Calculated properties

At the r2SCAN level, Mg2Mn2S3Se (Cm) (+3% uniaxial strain along [001], other dimensions held) shows a hole effective mass m_h* harmonically averaged over directions of 0.955 m0, a highest spin moment of any atom of 4.378 μB, an E(ε) − E(0) of 6.016 meV/atom and a uniaxial stress σ (positive in tension) of 2.749 GPa.

In the lab, Fe (alpha, Im-3m) shows a density of 7.874 g/cm³. According to PBEsol, hcp Fe (spins up-up-down) has a cell length a of 2.428 angstrom, a c lattice constant of 3.836 angstrom, a density of 9.470 g/cm³ and a mean NN distance of 2.376 angstrom.